First-principles data

According to rev-vdW-DF2, F-precovered Rh(111) (11.9 F per nm²) with adsorbed CO2 (1.01 nm² surface supercell) (remark: this method missed its lab check on clean surfaces; it binds differently on the clean surface) has an adsorption energy difference from the bare surface (positive if weaker) of -0.20 eV.
At the r²SCAN+rVV10 level, antipolar orthorhombic Pbca ZrO2 with a cerium cation fraction of 6.25% (+3% biaxial strain relative to the polar phase's (111) plane, lowest-energy orientation for this phase, one Zr30Ce2O64 SQS cell) shows a mean net Bader charge of Ce of 2.42 e, a mean net Bader charge of Zr of 2.69 e and a mean net Bader charge of O of -1.34 e.
At the HSE06-D3(BJ)//r²SCAN+rVV10 level, the reaction N-H* + HfCl4 → N-HfCl3* + HCl at a full inhibitor layer of butylamine (bound by BuNH2 → C4H11N*; 1.7 per nm²) on amorphous Si3N4 with 4.3×10¹⁴ cm⁻² NH2 and 4.3×10¹⁴ cm⁻² NH (1.16 nm² surface unit cell) (remark: not checked against measurements; its edge-sharing tetrahedra may be unusually reactive; one patch of a glass that a learned potential made; the slab has a lower form) shows a reaction energy including product desorption, relative to the separated reactants of -1.43 eV.
According to LAK, Ta3B4 (Immm) (r2SCAN structure, axes a < b < c) has a Sharvin conductance per unit area through the (111) plane of 0.714 ×10¹⁵ S/m².
According to ωB97M-V/C-PCM//B3LYP-D4, the aqueous-phase reaction between HCl and In(OH)2(NH2)(H2O) forming NH3 and InCl(OH)2(H2O) (solutes in molecular (undissociated) form, 1 M in pure water, implicit solvation only) (remark: checked against only a few measurements) has a Gibbs free energy change for the reaction at 25 °C of -53.3 kJ mol⁻¹.
According to r²SCAN+rVV10, H2Se adsorbed on the clean, buckled-dimer Ge(100)-p(2×2) surface (undissociated, 0.78 molecules/nm²) (remark: at best metastable, as a reacted form is lower in r2SCAN+rVV10) has a d_min(Se_ads-Ge_surf) of 2.64 Å and a largest change in selenium-hydrogen bond length on adsorption of 0.026 Å.
According to HSE06-D3(BJ)//r²SCAN+rVV10, the reaction I* + H* → HI(g) (recombinative desorption) at the two atoms of one dimer (Ge-I and Ge-H) on otherwise bare Si(001)-(2×1) (surface cell area 2.36 nm²) (remark: r2SCAN+rVV10 missed its lab check on barriers) has a ΔE‡ of 1.74 eV, a reverse barrier from the adsorbed products of 0.04 eV and an overall energy barrier including desorption (largest rise from any state to a later one) of 2.38 eV.
At the binary-encounter-Bethe (BEB) theory on Hartree-Fock orbitals with an ωB97M-V threshold level, gaseous Zr(OMe)4(OH2) (name: aquatetramethoxozirconium) (remark: not checked against measurements; Hartree-Fock's electronic state may differ from DFT's) shows an ionization rate constant Kiz for Maxwellian electrons at Te = 2 eV of 4e-16 m³/s, an ionization rate constant Kiz for Maxwellian electrons at Te = 3 eV of 3.4e-15 m³/s, an ionization rate constant Kiz for Maxwellian electrons at Te = 5 eV of 2.4e-14 m³/s and an ionization rate constant Kiz for Maxwellian electrons at Te = 10 eV of 1.4e-13 m³/s.
According to LDA, rutile TiO2 with 2 La for Ti and 2 F for O in 8 formula units (lowest arrangement found, stress-free, space group P1, the ideal rutile cell's axes a ≤ b, single domain at 0 K and fixed strain) (remark: the same calculation in r2SCAN+rVV10 missed its lab check; the rutile cell is partly reconstructed; undoped rutile TiO2 comes out much too soft) has an average static dielectric constant of 30.0, a static εr (E ∥ a) of 24.8, a static relative permittivity along the b axis of 25.5 and a static relative permittivity along the c axis of 39.6.
At the r2SCAN level, In on Si's site next to interstitial Si in diamond cubic Si (Fd-3m) (charge +1) (remark: such values missed their lab check; one k-point can split like atoms by about 0.3 eV; the frozen core may make Si's shifts 10 to 20% too large) shows an initial-state EB(defective) − EB(pristine) for Si 2p, averaged over 3 atoms 4.6 Å from the defect center of 0.27 eV.
According to transition-state theory on r²SCAN+rVV10, bis(ethylcyclopentadienyl)ruthenium adsorbed on a full inhibitor layer of benzotriazole (bound by benzotriazole + OH* → C6H4N3* + H2O; 2.1 per nm²) on a-SiO2 with a surface OH coverage of 4.1 per nm² (1.45 nm² surface unit cell) (remark: not checked against measurements; one patch of a glass that a learned potential made; the slab has a lower form; with estimated vibrations) has a molecular desorption activation energy from the local Arrhenius slope at 250 °C of 0.93 eV, a log10 of the pre-exponential for desorption of the adsorbed molecule without reaction, in s⁻¹, at 250 °C of 18.2, a log10 of the molecular desorption rate constant in s⁻¹ at 150 °C of 7.1, a log10 of the molecular desorption rate constant in s⁻¹ at 250 °C of 9.3 and a log10 of the molecular desorption rate constant in s⁻¹ at 350 °C of 10.7.
According to DD-PBE0 on HSE06 geometries, the O vacancy in α-quartz GeO2 (charge +1, spin 1/2, about C1 symmetry, nucleus: O with 2 Ge at 1.74 to 1.77 Å, 1.77 Å from the atom with the most spin, the lower in isotropic coupling's size of 2 such) (remark: this charge is never the stable one) has a ¹⁷O Fermi contact term of -29.8 MHz, an anisotropic part b of the ¹⁷O hyperfine interaction (A∥ = a_iso + 2b) of -21.9 MHz, a ¹⁷O quadrupole coupling constant of -6.85 MHz and an integrated spin magnetization in the atom's Voronoi volume of 0.120 electrons.
At the r2SCAN level, H interstitial in low-density amorphous InGaZnO4 (4.75 g/cm³) (sample #2 (168 atoms), Fermi level at the CBM, relative to ½H2) (remark: a learned potential made the glass; the activation energy is too high, to judge by measurements) shows an E_form,min + E_mig (long-range), charge +1 of 0.53 eV.
At the r²SCAN+rVV10 level, one He atom in amorphous SiBCN with 8% H (modelled as Si28B24N54C8H10) (at one cell's bottleneck, in a ring of 8 Si, 3 B and 11 N atoms, centred 1.95 Å from the nearest atom of the undisturbed glass, closest contact He to H 1.99 Å) (remark: the glass is a bond-switching model) shows a jump distance of 5.5 Å, a largest shift in position of a glass atom from before to after the hop of 0.0 Å, a diffusion barrier of that individual hop from its less stable site, with coarser settings of 0.25 eV and a single-jump Ea from the more stable side (coarser settings) of 0.29 eV.
At the CCSD(T)//ωB97X-D3(BJ) level, dissociative ionization of gaseous P(OH) by electron impact yielding P⁺ + OH + 2 e⁻ (remark: not checked against measurements) shows a thermochemical threshold at 0 K of 14.12 eV.
At the DD-PBE0 level, nitrogen substituting for oxygen in amorphous indium gallium zinc oxide (In:Ga:Zn = 4:1:1) (threefold O site in the pristine host, with Ga at 1.82 Å and In at 2.11 and 2.17 Å) (remark: a learned potential made the glass; not checked against measurements, and a related check on crystals missed; a single hole may be bound too weakly; one site in one model) shows an effective correlation energy U_eff of 0.50 eV.
According to one-shot HSE06 on r²SCAN+rVV10 orbitals and geometries, a free-standing (101) film of 8 cation layers cut from polar orthorhombic (Pca21) HfO2 (polar axis c, with 2 × (O replaced by 2 F) on each face per 36 Å² cell) (remark: not checked against measurements; includes the effect of the field from its faces' net charge; it may have no barrier to the lower form; only metastable) has an area-normalized excess energy ΔE/2A (average of both faces, relative to the crystal and free HF and H2O at 0 K) of -0.292 J m-2, a formation energy relative to bulk monoclinic P21/c and gas-phase HF and H2O at 0 K of -11.0 meV per cation and an energy of the exchange reaction between the bare film and HF, evolving H2O, per O replaced by 2 F (negative if exothermic) of -2.525 eV.
According to PBE0-D3(BJ)//ωB97X-D3(BJ), the gas-phase dissociative ionization e⁻ + GeMe3(NH2) → GeMe2(NH2)⁺ + CH3 + 2 e⁻ (remark: not checked against measurements) has a thermochemical threshold at 0 K of 9.17 eV.
According to r²SCAN-D4//ωB97X-D3(BJ), the gas-phase dissociative electron attachment e⁻ + RhMe(CO) → Rh(CO) + CH3⁻ (remark: not checked against measurements) has a thermochemical threshold at 0 K of 2.50 eV.
According to transition-state theory on PBE0-D3(BJ), the gas-phase reaction ZnCl2 + H2S → ZnCl(SH) + HCl (remark: not checked against measurements; the saddle lies below the separated products; the barrier from the reactants' complex may be much higher) has a base-10 logarithm of the per-molecule reaction rate in s⁻¹ at 200 °C and p(co-reactant) = 100 Pa of 1.8, a base-10 logarithm of the per-molecule reaction rate in s⁻¹ at 300 °C and p(co-reactant) = 100 Pa of 2.1 and a base-10 logarithm of the per-molecule reaction rate in s⁻¹ at 400 °C and p(co-reactant) = 100 Pa of 2.4.
At the ωB97M-V//ωB97X-D3(BJ) level, the gas-phase dissociation Ge(CH2SiMe3)Cl3⁻ → Ge(CH2SiMe3)Cl2⁻ + Cl (remark: not checked against measurements) shows a 0 K dissociation energy of 2.34 eV.
At the HSE06+rVV10 on r²SCAN+rVV10 geometries level, one Li atom on free-standing pristine monolayer 1T-ZrS2 (remark: the same calculation in r2SCAN+rVV10 missed its lab check) shows a depth of the deepest binding site below the free-atom energy (positive if bound) of 2.95 eV.
At the transition-state theory on r²SCAN+rVV10 level, MoO2Cl2 adsorbed on bare Ir(111) (1.02 nm² cell) (remark: the adsorbed molecule has a nearly broken bond) shows a molecular desorption activation energy from the local Arrhenius slope at 250 °C of 2.23 eV, a log10 of the pre-exponential for desorption of the adsorbed molecule without reaction, in s⁻¹, at 250 °C of 18.0, a log10 of the molecular desorption rate constant in s⁻¹ at 150 °C of -8.6, a log10 of the molecular desorption rate constant in s⁻¹ at 250 °C of -3.5, a log10 of the molecular desorption rate constant in s⁻¹ at 350 °C of 0.0 and a log10 of the molecular desorption rate constant in s⁻¹ at 450 °C of 2.4.
At the ωB97M-V//ωB97X-D3(BJ) level, the gas-phase DEA channel Mo(CO)2(PF3) + e⁻ → Mo(CO)(PF3)⁻ + CO (remark: not checked against measurements) shows a thermochemical threshold at 0 K of 1.09 eV.
According to transition-state theory on optB88-vdW//r²SCAN+rVV10, bis(ethylcyclopentadienyl)ruthenium adsorbed on a full inhibitor layer of ethanol (bound by EtOH → C2H5O* + ½ H2; 4.7 per nm²) on Cu(111) (clean surface) (1.48 nm² surface unit cell) (remark: not checked against measurements; with estimated vibrations) has a log10 of the molecular desorption rate constant in s⁻¹ at 150 °C of 10.7, a log10 of the molecular desorption rate constant in s⁻¹ at 250 °C of 12.1 and a log10 of the molecular desorption rate constant in s⁻¹ at 350 °C of 13.1.
At the r²SCAN+rVV10 level, B-doped wurtzite Al0.67Sc0.33N with B on 4.17% of cation sites (fully relaxed Al30Sc16B2N48 supercell, one special quasi-random structure) shows a mean Z*⊥(Al), perpendicular to c of 2.64 e, an average Born effective charge of Al along the c axis of 2.79 e, a mean Z*⊥(Sc), perpendicular to c of 3.04 e, an average Born effective charge of Sc along the c axis of 3.31 e, a mean Z*⊥(B), perpendicular to c of 2.29 e and an average Born effective charge of B along the c axis of 2.69 e.
According to ωB97M-V without VV10//ωB97X-D3(BJ), gaseous Pt(MeCp)Me2 (name: dimethyl(methylcyclopentadienyl)platinum) (remark: not checked against measurements) has a mean static electronic polarizability ⟨α⟩ of 19.8 Å3.
According to optB88-vdW//rev-vdW-DF2, Ti(HI)(NH)I3* → Ti(NH)I3* + HI* on N/Ti-terminated TiN(100) (remark: this method puts whole depositions too far uphill) has a ΔE_rxn (species adsorbed separately) of -0.14 eV.
At the r²SCAN+rVV10 level, perovskite (SrTiO3)_8 containing 4 substitutional Ca at Sr positions (one quasi-random cell, (110) film at -2% biaxial strain, space group Pm) (remark: not checked against measurements; for one orientation of the dopants) shows an average length of the bonds to strontium of 2.647 Å, a shortest nearest-neighbour bond length at Sr sites of 2.454 Å, an ECoN(Sr) of 10.2, a maximum displacement of strontium atoms from their ideal sites of 0.16 Å, an average length of the bonds to calcium of 2.492 Å and a shortest nearest-neighbour bond length at Ca sites of 2.320 Å.
At the r2SCAN level, an O atom (bonded to 4 Zn; 2.93 Å from the defect) at an O vacancy (charge 0; the missing O was bonded to 1 Ga and 2 Zn; nearest metals Zn at 1.6 Å, Ga at 1.6 Å, Zn at 2.2 Å, Zn at 2.6 Å and Ga at 3.3 Å) in amorphous In-Ga-Zn oxide (In:Ga:Zn = 1:3:6) (remark: such values missed their lab check; a learned potential made the glass) shows a ¹⁷O quadrupolar coupling constant C_Q of 2.34 MHz and an EFG asymmetry parameter η of 0.59.
According to HSE06, a vacancy of N in wurtzite GaN (P63mc) (charge +2, spin 1/2, about C3v symmetry, nucleus: Ga with 4 N at 1.93 to 2.00 Å, 5.3 Å from the atom with the most spin, mean of 3 alike) (remark: this charge is never the stable one; rough, as it's sensitive to the k-mesh; the isotropic part lacks core polarization) has a smallest-magnitude principal value of the ⁶⁹Ga hyperfine tensor of 16.5 MHz, a ⁶⁹Ga A-tensor eigenvalue of intermediate magnitude of 16.6 MHz and a ⁶⁹Ga principal hyperfine coupling constant (largest in magnitude) of 20.1 MHz.
At the TASK on r²SCAN geometries level, Mo-substituted ZnO (P63mc, Zn-site dopant fraction 2.08%, dopant density 8.8×10²⁰ cm⁻³) (periodic charge-neutral doping, pristine r2SCAN lattice constants, SOC not included) (remark: the same calculation in HSE06 missed its lab check) shows a m*_opt ∥ c (undoped host, rigid bands, same n) of 0.491 m_e and an optical effective mass for E ⊥ c (pure host, rigid bands, equal electron count) of 0.513 m_e.